Within DFT-r2SCAN, Sn2Cs2O3 (R-3m, no. 166) (remark: doubtful) is found to have a mean high-frequency relative permittivity of 4.388 and a static refractive index n(0) averaged over directions of 2.095.

Within r2SCAN+D3(BJ)-ATM, CaGe4O9 (C2, no. 5) (under biaxial strain of -1% in the (010) plane) is found to have a mean high-frequency relative permittivity of 3.271 and a static refractive index n(0) averaged over directions of 1.808.

Within DFT-PBEsol, CdMgO2 (R3m, no. 160) (under 4 GPa pressure) (remark: doubtful) is found to have a mean high-frequency relative permittivity of 4.851 and a static refractive index n(0) averaged over directions of 2.203.

Within r2SCAN+D3(BJ)-ATM, FrAt (Pm-3m, no. 221) is found to have a mean high-frequency relative permittivity of 3.575, a static refractive index n(0) averaged over directions of 1.891 and an optical anisotropy Δn (n_e − n_o) of 0.000.

Al2BiLaO6 (I4mm, no. 107) was studied in PBEsol+D3(BJ), where its mean high-frequency relative permittivity equals 5.560, its static refractive index n(0) averaged over directions equals 2.358 and its optical anisotropy Δn (n_e − n_o) equals -0.113.

Within DFT (LDA), NbGaO4 (F-43m, no. 216) (+1.5% [110] uniaxial strain) is found to have a mean high-frequency relative permittivity of 2.461 and a static refractive index n(0) averaged over directions of 1.569.

Within DFT-PBEsol, Na2KCsSe2 (P4mm, no. 99) is found to have a mean high-frequency relative permittivity of 4.127, a static refractive index n(0) averaged over directions of 2.031 and an optical anisotropy Δn (n_e − n_o) of -0.007.

Within r2SCAN+D3(BJ), LiC2HO2 (P-1, no. 2) (-1.5% [100] uniaxial strain) is found to have a mean high-frequency relative permittivity of 2.675 and a static refractive index n(0) averaged over directions of 1.636.

GaAg2BTeSe3 (P1, no. 1) was studied in DFT-PBEsol (remark: doubtful), where its mean high-frequency relative permittivity equals 10.57 and its static refractive index n(0) averaged over directions equals 3.251.

CsAg2Cl2I (P21/m) was studied in DFT-PBEsol, where its mean high-frequency relative permittivity equals 3.690 and its static refractive index n(0) averaged over directions equals 1.921.

CdK2SiTe4 (I-42m, no. 121) ([110], [001] shear strain component = +1.2%) was studied in r2SCAN+D4, where its mean high-frequency relative permittivity equals 6.025 and its static refractive index n(0) averaged over directions equals 2.455.

Within DFT-PBEsol, SbP3 (R3) (remark: doubtful) is found to have a mean high-frequency relative permittivity of 30.79 and a static refractive index n(0) averaged over directions of 5.548.

Within SG4, TaNa3SSe3 (R3m, no. 160) is found to have a mean high-frequency relative permittivity of 2.444, a static refractive index n(0) averaged over directions of 1.563 and an optical anisotropy Δn (n_e − n_o) of -0.020.

InGa3Al2P6 (P3m1) was studied in DFT-PBEsol (remark: doubtful), where its mean high-frequency relative permittivity equals 9.777 and its static refractive index n(0) averaged over directions equals 3.127.

Within DFT-PBEsol, Zr2HfSiC4 (P3m1, no. 156) (under biaxial strain of +0.75% in the (11-20) plane) (remark: doubtful) is found to have a mean high-frequency relative permittivity of 15.43 and a static refractive index n(0) averaged over directions of 3.928.

Within DFT-PBEsol, Ga2SrSe2Te2 (Cccm, no. 66) (remark: doubtful) is found to have a mean high-frequency relative permittivity of 8.307 and a static refractive index n(0) averaged over directions of 2.882.